Calculated properties

At the r2SCAN level, nickel tin silicide (Ni6SnSi) (#123) shows an imaginary part of the interband dielectric function at 0.5 eV of 37, an imaginary part of the interband dielectric function at 0.75 eV of 66, an imaginary part of the interband dielectric function at 1 eV of 86, an imaginary part of the interband dielectric function at 1.25 eV of 63, an imaginary part of the interband dielectric function at 1.5 eV of 48 and an imaginary part of the interband dielectric function at 2 eV of 24.

At the r2SCAN level, scandium nickel phosphide (Sc3Ni4P4) (#71) shows an imaginary part of the interband dielectric function at 0.5 eV of 23, an imaginary part of the interband dielectric function at 0.75 eV of 24, an imaginary part of the interband dielectric function at 1 eV of 24, an imaginary part of the interband dielectric function at 1.25 eV of 19, an imaginary part of the interband dielectric function at 1.5 eV of 22 and an imaginary part of the interband dielectric function at 2 eV of 21.

At the r2SCAN level, the La-Ni-Pd-Ga compound LaNiPdGa (#164) shows an imaginary part of the interband dielectric function at 0.5 eV of 79, an imaginary part of the interband dielectric function at 0.75 eV of 38, an imaginary part of the interband dielectric function at 1 eV of 23, an imaginary part of the interband dielectric function at 1.25 eV of 16, an imaginary part of the interband dielectric function at 1.5 eV of 14 and an imaginary part of the interband dielectric function at 2 eV of 13.

At the r2SCAN level, the Ba-Sc-Mg compound BaScMg4 (#216) shows an imaginary part of the interband dielectric function at 0.5 eV of 81, an imaginary part of the interband dielectric function at 0.75 eV of 79, an imaginary part of the interband dielectric function at 1 eV of 30, an imaginary part of the interband dielectric function at 1.25 eV of 17, an imaginary part of the interband dielectric function at 1.5 eV of 8.9 and an imaginary part of the interband dielectric function at 2 eV of 14.